DFT results

When a neutral In antisite on the Mg site (In_Mg) (next to 1 Ga, 8 In and 3 Mg) in GaIn5Mg4 in P-1 (30-atom cell, chemical potentials of the pure elements) is calculated with hybrid DFT (HSE06) (remark: doubtful: it includes the strain energy of another functional's geometry), the formation energy is 0.31 eV. When a neutral S vacancy defect (Vac_S) (site 1 of 5) in Sn3ZrS5Se3 in P3m1 (36-atom cell, chemical potentials of the pure elements) is calculated with PET-MAD-S 1.6 (machine-learned potential) (remark: doubtful: it includes the strain energy of another functional's geometry), the formation energy is 1.53 eV.